Simulation summary

| crystal | space group | method | result |
|---|---|---|---|
| Ag(HF2)2 | Fddd | r2SCAN+rVV10 | mean Bader atomic volume of silver 15.5 Å³; mean Bader atomic volume of hydrogen 0.9 Å³; mean Bader atomic volume of fluorine 14.5 Å³ |
| TlIn2IO8 | Cmmm | r2SCAN meta-GGA | mean Bader atomic volume of thallium 16.0 Å³; mean Bader atomic volume of indium 11.8 Å³; mean Bader atomic volume of iodine 8.4 Å³; mean Bader atomic volume of oxygen 13.3 Å³ |
| TlBiMnBr6 | P-31c | r2SCAN+U+rVV10 | splitting between the top valence band and the next same-spin band 0.16 eV |
| Ti6IrAs2 | P-62m | r2SCAN meta-GGA | E_form -0.84 eV/atom |